Cd4Ca13O17 (space group P4/mmm), ion: Cu, by: interstitial, directions: 1 by a search for hops corrected in HSE06 (with a learned potential, which alone relaxed some or all structures) (remark: here with no correction for the supercell's size) => HSE06 diffusion barrier for interstitial copper along the most favourable path 3.09 eV
ilmenite-type MgGeO3 (space group R-3), ion: Cu, by: interstitial, directions: 1 by HSE06 (on a learned potential's structures, which DFT didn't relax again where its forces were small, with any size correction from that potential's own relaxations, and in HSE06's lattice) => HSE06 diffusion barrier for interstitial copper along the most favourable path 0.92 eV
Ce2ZrO6 (space group Ccce), ion: Cu, by: interstitial, directions: 1 by a search for hops corrected in HSE06 (with a learned potential, which alone relaxed some or all structures) (remark: here with no correction for the supercell's size) => HSE06 diffusion barrier for interstitial copper along the most favourable path 1.37 eV
In2Mg9O12 (space group C2/m), ion: Cu, by: interstitial, directions: 1 by a search for hops corrected in HSE06 (with a learned potential, which alone relaxed some or all structures) => HSE06 diffusion barrier for interstitial copper along the most favourable path 3.02 eV
MnNiO3 (space group C2/m) by HSE06 (on a learned potential's structures, which DFT didn't relax again where its forces were small, with any size correction from that potential's own relaxations, and in HSE06's lattice) (remark: here with no correction for the supercell's size) => HSE06 diffusion barrier for interstitial copper along the most favourable path 0.53 eV
fergusonite NbYO4, ion: Cu, by: interstitial, directions: 1 by a search for hops corrected in HSE06 (with a learned potential, which alone relaxed some or all structures) => HSE06 diffusion barrier for interstitial copper along the most favourable path 1.07 eV
BeB2O4 (space group Cc), ion: Cu, by: interstitial, directions: 1 by a search for hops corrected in HSE06 (with a learned potential, which alone relaxed some or all structures) => HSE06 diffusion barrier for interstitial copper along the most favourable path 3.87 eV
Rh2O3(II)-type Al2O3 by a search for hops corrected in HSE06 (with a learned potential, which alone relaxed some or all structures) => HSE06 diffusion barrier for interstitial copper along the most favourable path 0.52 eV
GaIn2FeO6 (space group R3), ion: Cu, by: interstitial, directions: 1 by a search for hops corrected in HSE06 (with a learned potential, which alone relaxed some or all structures) => HSE06 diffusion barrier for interstitial copper along the most favourable path 1.59 eV
Sc2GeO5 (space group P-1), ion: Cu, by: interstitial, directions: 1 by a search for hops corrected in HSE06 (with a learned potential, which alone relaxed some or all structures) => HSE06 diffusion barrier for interstitial copper along the most favourable path 0.87 eV
W3La2O12 (space group Pbcn) by HSE06 (on a learned potential's structures, which DFT didn't relax again where its forces were small, with any size correction from that potential's own relaxations, and in HSE06's lattice) => HSE06 diffusion barrier for interstitial copper along the most favourable path 0.44 eV
Sn2TiO6 (space group P42/mnm) by HSE06 (on a learned potential's structures, which DFT didn't relax again where its forces were small, with any size correction from that potential's own relaxations, and in HSE06's lattice) (remark: here with no correction for the supercell's size) => HSE06 diffusion barrier for interstitial copper along the most favourable path 0.53 eV
TaScMg2O6 (space group R3), ion: Cu, by: interstitial, directions: 1 by HSE06 (on a learned potential's structures, which DFT didn't relax again where its forces were small, with any size correction from that potential's own relaxations, and in HSE06's lattice) => HSE06 diffusion barrier for interstitial copper along the most favourable path 0.71 eV
vaterite-type YBO3 (space group C2/c), ion: Cu, by: interstitial, directions: 1 by a search for hops corrected in HSE06 (with a learned potential, which alone relaxed some or all structures) => HSE06 diffusion barrier for interstitial copper along the most favourable path 1.35 eV
pyrochlore Hf2Gd2O7, ion: Cu, by: interstitial, directions: 1 by a search for hops corrected in HSE06 (with a learned potential, which alone relaxed some or all structures) => HSE06 diffusion barrier for interstitial copper along the most favourable path 1.32 eV
DyTaO4 (space group P2/c), ion: Cu, by: interstitial, directions: 1 by a search for hops corrected in HSE06 (with a learned potential, which alone relaxed some or all structures) => HSE06 diffusion barrier for interstitial copper along the most favourable path 0.7 eV
Al2BiLaO6 (space group R3), ion: Cu, by: interstitial, directions: 1 by HSE06 (on a learned potential's structures, which DFT didn't relax again where its forces were small, with any size correction from that potential's own relaxations, and in HSE06's lattice) => HSE06 diffusion barrier for interstitial copper along the most favourable path 2.09 eV
Ta2BaO6 (space group Fm-3m), ion: Cu, by: interstitial, directions: 1 by HSE06 (on a learned potential's structures, which DFT didn't relax again where its forces were small, with any size correction from that potential's own relaxations, and in HSE06's lattice) => HSE06 diffusion barrier for interstitial copper along the most favourable path 4.45 eV
Ga4Ni6Mg9O21 (space group P1) by HSE06 (on a learned potential's structures, which DFT didn't relax again where its forces were small, with any size correction from that potential's own relaxations, and in HSE06's lattice) => HSE06 diffusion barrier for interstitial copper along the most favourable path 2.20 eV
Y3Ta7O22 (space group P321), ion: Cu, by: interstitial, directions: 1 by HSE06 (on a learned potential's structures, which DFT didn't relax again where its forces were small, with any size correction from that potential's own relaxations, and in HSE06's lattice) => HSE06 diffusion barrier for interstitial copper along the most favourable path 2.58 eV
Mn3As2O8 (space group P4332), ion: Cu, by: interstitial, directions: 1 by HSE06 (on a learned potential's structures, which DFT didn't relax again where its forces were small, with any size correction from that potential's own relaxations, and in HSE06's lattice) (remark: here with no correction for the supercell's size) => HSE06 diffusion barrier for interstitial copper along the most favourable path 0.77 eV
cubic Hf3N4 (space group I-43d) by HSE06 (on a learned potential's structures, which DFT didn't relax again where its forces were small, with any size correction from that potential's own relaxations, and in HSE06's lattice) => HSE06 diffusion barrier for interstitial copper along the most favourable path 1.98 eV
majindeite (Mo3Mg2O8), ion: Cu, by: interstitial, directions: 1 by HSE06 (on a learned potential's structures, which DFT didn't relax again where its forces were small, with any size correction from that potential's own relaxations, and in HSE06's lattice) (remark: here with no correction for the supercell's size) => HSE06 diffusion barrier for interstitial copper along the most favourable path 0.61 eV
Al5Ga3O12 (space group Imma), ion: Cu, by: interstitial, directions: 1 by HSE06 (on a learned potential's structures, which DFT didn't relax again where its forces were small, with any size correction from that potential's own relaxations, and in HSE06's lattice) => HSE06 diffusion barrier for interstitial copper along the most favourable path 3.77 eV
Ca5Lu2O8 (space group Immm), ion: Cu, by: interstitial, directions: 1 by a search for hops corrected in HSE06 (with a learned potential, which alone relaxed some or all structures) (remark: here with no correction for the supercell's size) => HSE06 diffusion barrier for interstitial copper along the most favourable path 2.52 eV
Zn3MgO4 (space group P-43m), ion: Cu, by: interstitial, directions: 1 by a search for hops corrected in HSE06 (with a learned potential, which alone relaxed some or all structures) => HSE06 diffusion barrier for interstitial copper along the most favourable path 1.07 eV
LiLa2AsO6 (space group R-3), ion: Cu, by: interstitial, directions: 1 by HSE06 (on a learned potential's structures, which DFT didn't relax again where its forces were small, with any size correction from that potential's own relaxations, and in HSE06's lattice) (remark: here with no correction for the supercell's size) => HSE06 diffusion barrier for interstitial copper along the most favourable path 0.73 eV
AlMg2BiO6 (space group R3), ion: Cu, by: interstitial, directions: 1 by HSE06 (on a learned potential's structures, which DFT didn't relax again where its forces were small, with any size correction from that potential's own relaxations, and in HSE06's lattice) (remark: here with no correction for the supercell's size) => HSE06 diffusion barrier for interstitial copper along the most favourable path 0.96 eV